crystal & symmetry & system & functional & result \\
\hline
2H-SnS2 & P-3m1 & +0.5% biaxial strain in the (0001) plane & DFT-LDA & strain energy per atom 0.474 meV/atom; average in-plane normal stress (+ tensile, − compressive) 0.745 GPa \\
Al$_{2}$Sc$_{3}$YN$_{6}$ & Cm & [001] axis strained uniaxially by -1% & DFT (PBE) & d$_{max}$ from Sc to its first coordination shell 2.395 Å; average transverse strain 0.168 % \\